AgAuSn8 [C222] | r²SCAN+SOC (remark: doubtful: the cell and its end members may not have kept one structure) | energy of mixing from AuSn4 and AgSn4 in the Ccce structure 1.687 meV/atom